amorphous Ga-Zn-O with Ga:Zn = 1:5, Zn atom (bonded to 4 O; 3.88 Å from the defect) at an O vacancy (charge 0; the missing O was bonded to 1 Ga and 2 Zn; nearest metals Zn at 1.6 Å, Zn at 1.6 Å, Ga at 2.4 Å, Zn at 2.7 Å and Zn at 2.8 Å)
functional: r2SCAN meta-GGA
remark: not checked against measurements; a learned potential made the glass; with the core hole its sign may differ
initial-state Zn 1s binding-energy shift (relative to its element's mean in the defect-free film): 0.04 eV
initial-state Zn 1s binding-energy shift (relative to the same atom without the defect): -0.03 eV

In-Ga-Zn oxide (amorphous, 1:2:1 metal atomic ratio), Zn atom (bonded to 5 O; 2.47 Å from the defect) at interstitial H (charge -1; as a hydroxyl; nearest metals Ga at 2.2 Å, Zn at 2.4 Å, Zn at 2.5 Å, Ga at 2.5 Å and Zn at 2.6 Å)
functional: r2SCAN meta-GGA
remark: not checked against measurements; a learned potential made the glass; metals trap two of the electrons, and in HSE06 such forms are almost never as stable as charge +1; includes a lasting rearrangement of the glass; without the cell's charged background, about 0.2 eV higher per unit of positive charge; with the core hole its sign may differ
initial-state Zn 1s binding-energy shift (relative to its element's mean in the defect-free film): -0.36 eV
initial-state Zn 1s binding-energy shift (relative to the same atom without the defect): -0.24 eV

amorphous Ga-Zn-O with Ga:Zn = 1:1, Zn atom (neighbours O at 1.90, 1.97 and 2.05 Å; H at 1.65 Å; nearest metal Zn at 2.99 Å; 1.65 Å from the defect) at interstitial H (charge -1; as H on metal; nearest metals Zn at 1.6 Å, Zn at 1.8 Å, Ga at 2.8 Å, Zn at 2.9 Å and Zn at 2.9 Å)
functional: r2SCAN meta-GGA
remark: not checked against measurements; a learned potential made the glass; usually not the lowest form at this charge; without the cell's charged background, about 0.2 eV higher per unit of positive charge; with the core hole its sign may differ
initial-state Zn 1s binding-energy shift (relative to its element's mean in the defect-free film): -0.22 eV
initial-state Zn 1s binding-energy shift (relative to the same atom without the defect): -0.84 eV

amorphous In-Zn oxide (In:Zn = 1:2), Zn atom (neighbours O at 1.99, 2.00 and 2.01 Å; H at 1.61 Å; nearest metal Zn at 3.05 Å; 1.61 Å from the defect) at interstitial H (charge -1; as H on metal; nearest metals Zn at 1.6 Å, Zn at 1.8 Å, Zn at 2.5 Å, In at 2.9 Å and Zn at 3.3 Å)
functional: r2SCAN meta-GGA
remark: not checked against measurements; a learned potential made the glass; usually not the lowest form at this charge; without the cell's charged background, about 0.2 eV higher per unit of positive charge; with the core hole its sign may differ
initial-state Zn 1s binding-energy shift (relative to its element's mean in the defect-free film): 0.27 eV
initial-state Zn 1s binding-energy shift (relative to the same atom without the defect): 0.52 eV

amorphous In-Ga-Zn oxide (In:Ga:Zn = 1:3:6), Zn atom (bonded to 4 O; 3.19 Å from the defect) at an O vacancy holding two H (charge +2; as one H on metal and a hydroxyl; the missing O was bonded to 1 Ga and 3 Zn; nearest metals Ga at 1.6 Å, Zn at 2.1 Å, Zn at 2.1 Å, Zn at 2.6 Å and In at 3.4 Å)
functional: r2SCAN meta-GGA
remark: not checked against measurements; a learned potential made the glass; without the cell's charged background, about 0.2 eV higher per unit of positive charge; with the core hole its sign may differ
initial-state Zn 1s binding-energy shift (relative to its element's mean in the defect-free film): 0.49 eV
initial-state Zn 1s binding-energy shift (relative to the same atom without the defect): 0.01 eV

amorphous Ga-Zn-O with Ga:Zn = 1:2, Zn atom (bonded to 4 O; 3.65 Å from the defect) at an O vacancy with one H 4.0 Å away (charge -1; as H on metal; the missing O was bonded to 1 Ga and 2 Zn; the metals nearest to the vacant site are Zn at 1.4 Å, Zn at 1.7 Å, Ga at 2.1 Å, Ga at 3.1 Å and Zn at 3.2 Å)
functional: r2SCAN meta-GGA
remark: not checked against measurements; a learned potential made the glass; metals trap two of the electrons, and in HSE06 such forms are almost never as stable as charge +1; without the cell's charged background, about 0.2 eV higher per unit of positive charge; with the core hole its sign may differ
initial-state Zn 1s binding-energy shift (relative to its element's mean in the defect-free film): -0.03 eV
initial-state Zn 1s binding-energy shift (relative to the same atom without the defect): 0.16 eV

a-InGaZnO4 (low density, 5.24 g/cc), Zn atom (neighbours O at 1.88, 1.89 and 1.93 Å; nearest metal Ga at 3.07 Å; 2.64 Å from the defect) at an O vacancy (charge +2; the missing O was bonded to 1 In, 1 Ga and 1 Zn; nearest metals Ga at 2.4 Å, In at 2.5 Å, Zn at 2.6 Å, Ga at 2.8 Å and Zn at 3.3 Å)
functional: r2SCAN meta-GGA
remark: not checked against measurements; a learned potential made the glass; without the cell's charged background, about 0.2 eV higher per unit of positive charge; with the core hole its sign may differ
initial-state Zn 1s binding-energy shift (relative to its element's mean in the defect-free film): 0.88 eV
initial-state Zn 1s binding-energy shift (relative to the same atom without the defect): 1.05 eV

amorphous In-Zn oxide (In:Zn = 1:5), Zn atom (neighbours O at 1.83, 1.89 and 1.94 Å; nearest metal Zn at 2.65 Å; 2.32 Å from the defect) at an O vacancy (charge +2; the missing O was bonded to 2 In and 2 Zn; nearest metals Zn at 2.3 Å, Zn at 2.4 Å, In at 2.4 Å, In at 2.7 Å and Zn at 2.9 Å)
functional: r2SCAN meta-GGA
remark: not checked against measurements; a learned potential made the glass; without the cell's charged background, about 0.2 eV higher per unit of positive charge; with the core hole its sign may differ
initial-state Zn 1s binding-energy shift (relative to its element's mean in the defect-free film): 0.89 eV
initial-state Zn 1s binding-energy shift (relative to the same atom without the defect): 1.18 eV

amorphous Ga-Zn-O with Ga:Zn = 2:1, Zn atom (bonded to 5 O; 3.81 Å from the defect) at interstitial H (charge +1; as a hydroxyl; nearest metals Ga at 2.4 Å, Zn at 2.5 Å, Ga at 2.5 Å, Ga at 2.6 Å and Zn at 3.3 Å)
functional: r2SCAN meta-GGA
remark: not checked against measurements; a learned potential made the glass; without the cell's charged background, about 0.2 eV higher per unit of positive charge; with the core hole its sign may differ
initial-state Zn 1s binding-energy shift (relative to its element's mean in the defect-free film): 0.07 eV
initial-state Zn 1s binding-energy shift (relative to the same atom without the defect): 0.04 eV

In-Ga-Zn oxide (amorphous, 1:4:1 metal atomic ratio), Zn atom (bonded to 5 O; 3.84 Å from the defect) at an O vacancy with one H 2.0 Å away (charge -1; as H on metal; the missing O was bonded to 1 In and 2 Ga; the metals nearest to the vacant site are Ga at 1.5 Å, In at 1.6 Å, Ga at 2.3 Å, Ga at 3.3 Å and Zn at 3.6 Å)
functional: r2SCAN meta-GGA
remark: not checked against measurements; a learned potential made the glass; metals trap two of the electrons, and in HSE06 such forms are almost never as stable as charge +1; without the cell's charged background, about 0.2 eV higher per unit of positive charge; with the core hole its sign may differ
initial-state Zn 1s binding-energy shift (relative to its element's mean in the defect-free film): -0.21 eV
initial-state Zn 1s binding-energy shift (relative to the same atom without the defect): 0.01 eV